DFT results

tetragonal Ga5 Rh1 Zr1 in No. 123 by r2SCAN+DMFT at 600 K with a fixed double counting, paramagnetic => paramagnetic DMFT band gap 0.0 eV, m*/m_band (DMFT) 1.02, coefficient of the T-linear electronic heat capacity per formula unit in DMFT 5.6 mJ/(mol K²), largest DMFT instantaneous on-site magnetic moment (z component) 1.16 μB, maximum persistent local moment μ_loc (one Cartesian component, paramagnetic DMFT) 0.00 μB
full-Heusler Co2MnAl by PBEsol+DMFT at 600 K with a fixed double counting, paramagnetic => paramagnetic DMFT band gap 0.0 eV, largest DMFT instantaneous on-site magnetic moment (z component) 3.46 μB, long-time local moment from DMFT 3.23 μB
Ti2NbSi in Cmcm by r2SCAN+DMFT at 600 K with a fixed double counting, paramagnetic => paramagnetic DMFT band gap 0.0 eV, m*/m_band (DMFT) 1.15, DMFT instantaneous local magnetic moment 1.717 μB, long-time local moment from DMFT 0.09 μB
1T-VSe2 in P-3m1 by PBEsol+DMFT at 600 K with a fixed double counting, paramagnetic => paramagnetic DMFT band gap 0.0 eV, m*/m_band (DMFT) 1.62, coefficient of the T-linear electronic heat capacity per formula unit in DMFT 12.3 mJ/(mol K²), largest DMFT instantaneous on-site magnetic moment (z component) 1.93 μB, maximum persistent local moment μ_loc (one Cartesian component, paramagnetic DMFT) 0.63 μB
tetragonal Co1 Ga1 Zn1 in No. 129, j: 0.2, double counting: fixed, bands: pbesol, kelvin: 600 by PBEsol+DMFT at 600 K with J = 0.2 eV and a fixed double counting, paramagnetic => paramagnetic DMFT band gap 0.0 eV, m*/m_band (DMFT) 1.53, coefficient of the T-linear electronic heat capacity per formula unit in DMFT 12.5 mJ/(mol K²), maximum persistent local moment μ_loc (one Cartesian component, paramagnetic DMFT) 0.24 μB, largest DMFT instantaneous on-site magnetic moment (z component) 1.27 μB
rhombohedral Ru5 Si4 Zn1 in No. 166, double counting: fixed, bands: pbesol, kelvin: 600 by PBEsol+DMFT at 600 K with a fixed double counting, paramagnetic => paramagnetic DMFT band gap 0.0 eV, m*/m_band (DMFT) 1.09, coefficient of the T-linear electronic heat capacity per formula unit in DMFT 6.8 mJ/(mol K²), long-time local moment from DMFT 0.06 μB, DMFT instantaneous local magnetic moment 1.395 μB
tetragonal Al2 Co1 Mn1 in No. 139, double counting: fixed, bands: r2scan, kelvin: 600 by r2SCAN+DMFT at 600 K with a fixed double counting, paramagnetic => paramagnetic DMFT band gap 0.0 eV, long-time local moment from DMFT 1.72 μB, largest DMFT instantaneous on-site magnetic moment (z component) 2.33 μB
Mn3Al5 in I4/mmm by PBEsol+DMFT at 600 K with a fixed double counting, paramagnetic => paramagnetic DMFT band gap 0.0 eV, DMFT instantaneous local magnetic moment 2.883 μB, long-time local moment from DMFT 2.44 μB